DFT results

At the r2SCAN level, interstitial O near the interface of amorphous Al2O3 on amorphous InGa3Zn2O8 (0.8 Å into the amorphous InGa3Zn2O8 from interface 1, bonded to 1 O + 1 Zn at charge +1, bonded to 1 Al + 1 Ga + 1 Zn at charge -2) (remark: one site in one model; a metastable level in HSE06; the glass itself may hold the carrier; includes a wider rearrangement of the stack; the defect moves or rebonds away from this site; not converged with the cell's size; its depth differs with its charge; the same calculation in HSE06 missed its lab check) shows an Et − Ev (-1/-2), a-InGa3Zn2O8 of 0.64 eV.